{"formula": "Hf2PbGeO8", "sg": "Cmmm", "xc": "MGGAC", "mean electron effective mass [electron masses]": 0.33}
{"formula": "trigonal Cs3AgMoWO8", "sg": "P3m1, trigonal", "xc": "GGA-PBEsol", "remark": "doubtful", "mean electron effective mass [electron masses]": 4.35}